Simulation summary

two-atom system of uncharged Ga and Br in free space, lowest electronic state found, relative to the separate atoms by scalar-relativistic ωB97M-V (remark: not checked against measurements) -> interaction energy (1.2 Å apart) 47.53 eV, interaction energy (1.3 Å apart) 30.04 eV, interaction energy (1.4 Å apart) 18.32 eV, interaction energy (1.5 Å apart) 10.43 eV, interaction energy (1.6 Å apart) 5.127 eV, interaction energy (1.8 Å apart) -0.755 eV
an isolated pair of neutral He and Lu atoms, lowest electronic state found, relative to the separate atoms by scalar-relativistic r2SCAN (remark: not checked against measurements) -> interaction energy (0.8 Å apart) 51.88 eV, interaction energy (0.9 Å apart) 34.01 eV, interaction energy (1 Å apart) 22.65 eV, interaction energy (1.1 Å apart) 15.14 eV, interaction energy (1.2 Å apart) 10.09 eV, interaction energy (1.3 Å apart) 6.717 eV
two-atom system of uncharged B and Ga in free space, lowest electronic state found, relative to the separate atoms by scalar-relativistic LDA (remark: not checked against measurements) -> interaction energy (0.8 Å apart) 65.60 eV, interaction energy (0.9 Å apart) 41.64 eV, interaction energy (1 Å apart) 26.81 eV, interaction energy (1.1 Å apart) 17.12 eV, interaction energy (1.2 Å apart) 10.25 eV, interaction energy (1.3 Å apart) 5.527 eV
two-atom system of uncharged Ti and Cu in free space, lowest electronic state found, relative to the separate atoms by scalar-relativistic PBE0 (remark: not checked against measurements) -> interaction energy (1.8 Å apart) 0.804 eV, interaction energy (2 Å apart) -0.700 eV
two-atom system of uncharged Si and Mn in free space, lowest electronic state found, relative to the separate atoms by scalar-relativistic ωB97M-V (remark: not checked against measurements) -> interaction energy (0.15 Å apart) 11841.0 eV, interaction energy (0.2 Å apart) 6776.9 eV, interaction energy (0.25 Å apart) 4329.1 eV, interaction energy (0.3 Å apart) 2871.6 eV, interaction energy (0.35 Å apart) 1939.9 eV, interaction energy (0.4 Å apart) 1355.0 eV
two-atom system of uncharged C and Ir in free space, lowest electronic state found, relative to the separate atoms by scalar-relativistic r2SCAN (remark: not checked against measurements) -> interaction energy (0.5 Å apart) 705.2 eV, interaction energy (0.6 Å apart) 391.9 eV, interaction energy (0.7 Å apart) 220.3 eV
two-atom system of uncharged Mn and Cs in free space, lowest electronic state found, relative to the separate atoms by scalar-relativistic CCSD(T) (remark: not checked against measurements) -> interaction energy (0.4 Å apart) 4051.4 eV, interaction energy (0.45 Å apart) 2908.0 eV, interaction energy (0.5 Å apart) 2086.3 eV, interaction energy (0.6 Å apart) 1126.9 eV, interaction energy (0.7 Å apart) 662.5 eV, interaction energy (0.8 Å apart) 415.4 eV
an isolated pair of neutral Lu and Au atoms, lowest electronic state found, relative to the separate atoms by scalar-relativistic ωB97M-V (remark: not checked against measurements) -> interaction energy (1.6 Å apart) 17.74 eV, interaction energy (1.8 Å apart) 5.659 eV, interaction energy (2 Å apart) 0.307 eV, interaction energy (2.2 Å apart) -2.066 eV
an isolated pair of neutral Tc and Ta atoms, lowest electronic state found, relative to the separate atoms by scalar-relativistic LDA (remark: not checked against measurements; lacks spin-orbit coupling, which matters here) -> interaction energy (1.8 Å apart) -7.387 eV, interaction energy (2 Å apart) -8.184 eV
two-atom system of uncharged Zn and Au in free space, lowest electronic state found, relative to the separate atoms by scalar-relativistic PBE0 (remark: not checked against measurements) -> interaction energy (0.35 Å apart) 8243.3 eV, interaction energy (0.4 Å apart) 5624.0 eV, interaction energy (0.45 Å apart) 3968.6 eV, interaction energy (0.5 Å apart) 2853.3 eV, interaction energy (0.6 Å apart) 1498.8 eV, interaction energy (0.7 Å apart) 827.0 eV
an isolated pair of neutral Xe and Tl atoms, lowest electronic state found, relative to the separate atoms by scalar-relativistic LDA (remark: not checked against measurements) -> interaction energy (0.9 Å apart) 591.4 eV, interaction energy (1 Å apart) 376.3 eV, interaction energy (1.1 Å apart) 242.7 eV
an isolated pair of neutral Cl and Se atoms, lowest electronic state found, relative to the separate atoms by scalar-relativistic ωB97M-V (remark: not checked against measurements) -> interaction energy (0.5 Å apart) 1140.2 eV, interaction energy (0.6 Å apart) 627.5 eV, interaction energy (0.7 Å apart) 374.6 eV, interaction energy (0.8 Å apart) 239.3 eV, interaction energy (0.9 Å apart) 158.0 eV, interaction energy (1 Å apart) 104.6 eV
two-atom system of uncharged F and K in free space, lowest electronic state found, relative to the separate atoms by scalar-relativistic Hartree-Fock (remark: not checked against measurements) -> interaction energy (1.5 Å apart) 3.092 eV, interaction energy (1.6 Å apart) 0.791 eV, interaction energy (1.8 Å apart) -1.826 eV
two-atom system of uncharged Te and Ba in free space, lowest electronic state found, relative to the separate atoms by scalar-relativistic MP2 (remark: not checked against measurements; less sure, as one determinant describes the pair poorly) -> interaction energy (0.9 Å apart) 520.3 eV
an isolated pair of neutral He and B atoms, lowest electronic state found, relative to the separate atoms by scalar-relativistic Hartree-Fock (remark: not checked against measurements) -> interaction energy (0.6 Å apart) 23.44 eV, interaction energy (0.7 Å apart) 13.29 eV, interaction energy (0.8 Å apart) 7.920 eV, interaction energy (0.9 Å apart) 5.123 eV, interaction energy (1 Å apart) 3.705 eV, interaction energy (1.1 Å apart) 3.013 eV
an isolated pair of neutral Br and Sb atoms, lowest electronic state found, relative to the separate atoms by scalar-relativistic CCSD(T) (remark: not checked against measurements) -> interaction energy (1.6 Å apart) 17.62 eV, interaction energy (1.8 Å apart) 5.899 eV, interaction energy (2 Å apart) 0.535 eV, interaction energy (2.2 Å apart) -1.708 eV, interaction energy (2.4 Å apart) -2.440 eV
two-atom system of uncharged Rh and Pt in free space, lowest electronic state found, relative to the separate atoms by scalar-relativistic Hartree-Fock (remark: not checked against measurements) -> interaction energy (0.4 Å apart) 7904.4 eV, interaction energy (0.45 Å apart) 5481.2 eV, interaction energy (0.5 Å apart) 3899.8 eV, interaction energy (0.6 Å apart) 2129.5 eV, interaction energy (0.7 Å apart) 1225.2 eV, interaction energy (0.8 Å apart) 713.7 eV
two-atom system of uncharged P and Ba in free space, lowest electronic state found, relative to the separate atoms by scalar-relativistic LDA (remark: not checked against measurements) -> interaction energy (2 Å apart) -0.214 eV, interaction energy (2.2 Å apart) -2.054 eV, interaction energy (2.4 Å apart) -2.704 eV
two-atom system of uncharged Sr and Ba in free space, lowest electronic state found, relative to the separate atoms by scalar-relativistic Hartree-Fock (remark: not checked against measurements) -> interaction energy (0.35 Å apart) 8234.2 eV, interaction energy (0.4 Å apart) 5640.6 eV, interaction energy (0.45 Å apart) 4039.9 eV, interaction energy (0.5 Å apart) 3005.1 eV, interaction energy (0.6 Å apart) 1750.6 eV, interaction energy (0.7 Å apart) 1037.9 eV
two-atom system of uncharged Cu and W in free space, lowest electronic state found, relative to the separate atoms by scalar-relativistic MP2 (remark: not checked against measurements) -> interaction energy (0.35 Å apart) 7598.4 eV, interaction energy (0.7 Å apart) 737.2 eV, interaction energy (0.8 Å apart) 413.1 eV, interaction energy (0.9 Å apart) 241.6 eV
two-atom system of uncharged B and Br in free space, lowest electronic state found, relative to the separate atoms by scalar-relativistic Hartree-Fock (remark: not checked against measurements) -> interaction energy (0.4 Å apart) 760.2 eV, interaction energy (0.45 Å apart) 548.9 eV, interaction energy (0.5 Å apart) 404.5 eV, interaction energy (0.6 Å apart) 234.4 eV, interaction energy (0.7 Å apart) 146.1 eV, interaction energy (0.8 Å apart) 94.44 eV
two-atom system of uncharged Sc and Br in free space, lowest electronic state found, relative to the separate atoms by scalar-relativistic Hartree-Fock (remark: not checked against measurements) -> interaction energy (0.6 Å apart) 736.2 eV, interaction energy (0.7 Å apart) 457.6 eV, interaction energy (0.8 Å apart) 299.0 eV, interaction energy (0.9 Å apart) 197.6 eV, interaction energy (1 Å apart) 129.5 eV, interaction energy (1.1 Å apart) 86.55 eV
two-atom system of uncharged Be and Cr in free space, lowest electronic state found, relative to the separate atoms by scalar-relativistic ωB97M-V (remark: not checked against measurements) -> interaction energy (0.3 Å apart) 896.6 eV, interaction energy (0.35 Å apart) 613.2 eV, interaction energy (0.4 Å apart) 436.2 eV, interaction energy (0.45 Å apart) 321.1 eV, interaction energy (0.5 Å apart) 242.7 eV, interaction energy (0.6 Å apart) 143.2 eV
an isolated pair of neutral Se and Ta atoms, lowest electronic state found, relative to the separate atoms by scalar-relativistic LDA (remark: not checked against measurements) -> interaction energy (0.8 Å apart) 494.3 eV, interaction energy (0.9 Å apart) 302.3 eV